First-principles data

According to r2SCAN, IrSi2 (Cmce, orthorhombic) has a heat of formation of -0.52 eV atom⁻¹.

According to r2SCAN, Fe3MnNb2 (R-3m, rhombohedral) has a heat of formation of -0.02 eV atom⁻¹.

At the r²SCAN+rVV10 level, Y6Sb3AsS2 (C2/m, monoclinic) shows a heat of formation of -1.75 eV atom⁻¹.

At the r²SCAN+U+rVV10 level, V2MgCl6 (C2/m, monoclinic) shows a heat of formation of -1.80 eV atom⁻¹.